Calculated properties

When the HfGeSe (100) surface (P4/nmm) (14.7-Å-thick slab) is calculated with DFT (r2SCAN), the surface energy is 1.28 J/m2.
When Pt<sub>3</sub>Ag (P-6m2) is calculated with rev-vdW-DF2, the density of states within about 0.4 eV of the Fermi level is 1.141 states/eV per atom.